Calculated properties

We ran ωB97M-V with measured sublimation enthalpies and rev-vdW-DF2's formation energy of the solid on the reaction 2 RuCp2(g) + 3 SiH3CH3(g) → Ru2Si3(s) + 23/2 C2H2(g) + 15/2 H2(g) (remark: this method missed its lab check) and found that its reaction enthalpy ΔH at T = 298 K is 21.43 eV.
When B2H6 adsorbed on adsorbate-free Ge(100) with p(2×2) dimer buckling (1.28 nm² of surface per supercell) is calculated with rev-vdW-DF2//r2SCAN+rVV10 (remark: this method missed its lab check on desorption), the molecular adsorption energy (negative if bound) is -0.32 eV.